Simulation summary

r2SCAN + spin-orbit coupling run on CuAu-type CuInS2 finished: valence split off energy = 0.059 eV, valence spin splitting = 0.00 meV, conduction spin splitting = 1 meV, conduction spin splitting coefficient α = 0.25 eV Å